At the DFT (PBEsol) level, the (100) surface of SnSiO4 (Pmn21) (8.9 Å film) shows an electron affinity of 5.89 eV. According to DFT (LDA), the (100) surface of Ga3N2As (Imm2) (5.1 Å film) has an electron affinity of 4.46 eV. According to PET-OMAD-S (machine-learned potential), Ga6NbTa (C2/m) has a shear modulus (Hill average) of 64.95 GPa and a Young's modulus (Hill average) of 166.7 GPa. According to HSE06@PBE, the orthorhombic magnesium germanium nitride(100) surface (8.2 Å film) has an electron affinity of 3.14 eV. At the RPBE level, TaNbMo2Ir4Si4 (Pm) shows a density of states within about 0.4 eV of the Fermi level of 0.523 states/eV per atom, a spin polarisation near the Fermi level of 1.92 % and a largest spin moment on one atom of 0.323 μB. At the DFT (PBE) level, the FeLa2O6Sc(11-20) surface (P-6m2) (3.8 Å film) (remark: not the ground state) shows a net moment of 0.30 μB/atom. According to PBE+D3(BJ), a 2D form of tetradymite-type Sb2SeTe2 (1 layer) has an ionization energy of 4.88 eV. According to DFT (PBE), the half-Heusler yttrium platinum bismuthide(110) surface (9.5 Å film) (remark: doubtful: so small a gap may close between the k-points) has a calculated band gap of 0.02 eV. At the DFT (PBEsol) level, Bi8O8Se3Te (C2/m) shows a bulk modulus of 85 GPa. At the DFT (PBEsol) level, an I-for-Se substitution in a sheet of hafnium diselenide (under -0.8% of biaxial strain in its plane, 1 in 24) (remark: doubtful) shows a substitution energy of 0.16 eV. According to DFT (LDA), a 2D form of IIn2Sb (P6_3mc) (2 layers) has a calculated smallest direct gap of 0.793 eV. According to DFT (PBEsol), Ge2SiSn (Cm) has a density of 4.637 g/cm³, a mean distance to the nearest neighbour of 2.467 Å, a lattice constant a of 9.823 Å, a lattice constant b of 4.098 Å, a lattice constant c of 7.147 Å and a β of the conventional cell of 133.4 °. According to DFT (PBEsol), Ag5Cl3IBr (Imm2) has an energy of formation of -0.38 eV/atom. According to PET-OMat-S (machine-learned potential), Co3IrMn4Si4 (Pm) has a volume of 12.5 Å³/atom. At the DFT (PBEsol) level, the C2TaV(110) surface (P4/mmm) (4.3 Å film) shows a mean distance to the nearest neighbour of 2.058 Å, a distance between the film's outermost nuclei of 2.182 Å and a shortest distance between two atoms of 2.013 Å. At the DFT (LDA) level, a neutral C vacancy (next to 6 Ta) in HfTa2C3 (P-3m1) (24-atom cell, from the pure elements) (remark: doubtful: it includes the strain energy of another functional's geometry) shows a defect formation energy of 1.03 eV. According to DFT (PBE), S substituting for P (next to 1 Ga and 3 In) in InGaAlP3 (P3m1) (1 in 12) has a lattice constant a of 3.999 Å, a lattice constant c of 9.855 Å, a mean distance from the doped site to its 4 nearest neighbours of 2.569 Å and a change in volume per atom of 0.597 %. According to DFT (PBEsol), AlGa5P6 (Cm) has a volume of 20.1 Å³/atom. According to optB88-vdW, the CrN2Nb2W(110) surface (P4mm) (8.7 Å film) (remark: doubtful) has a work function of 3.81 eV. According to DFT (PBEsol), the Al6Co2NiRu3(10-10) surface (P-3m1) (7.1 Å film) has a surface energy of 2.87 J/m2. According to DFT (PBEsol), the (100) surface of Fe3Al2Si3 (P-1) (8.4 Å film) has a surface energy of 2.84 J/m2. According to DFT (PBE), CrMnTe2 (P-3m1) has a lattice constant a of 4.175 Å, a lattice constant c of 5.989 Å, a density of 6.650 g/cm³, a mean distance to the nearest neighbour of 2.828 Å and a shortest distance between two atoms of 2.818 Å. According to DFT (r2SCAN), a neutral Al interstitial in AlGaN2 (P3m1) (under +2% of biaxial strain in the (0001) plane, 32-atom cell) has a calculated widest gap near the Fermi level of 1.523 eV and a calculated gap between filled and empty levels of 0.000 eV. According to DFT (PBEsol), GeSiW (Pmmn) has a density of states within about 0.4 eV of the Fermi level of 0.219 states/eV per atom.